Compound & Case & Functional & Remark & Segregation energy relative to a substitutional site in bulk CoSi₂ (negative = favorable segregation) [eV] \\
\hline
P substituting for Si at the coincidence CoSi₂–w-AlN interface (Si-terminated CoSi₂(111), N-terminated AlN(0001̄)) & substituting on the most compressed Si site, one solute atom per 1.10 nm², matched at 9:13 surface cells, rotated by 13.9°, AlN strained by 0.7% and 0.7% & r2SCAN & not checked against measurements; an idealized interface, with no sites tried inside the AlN & 0.26 \\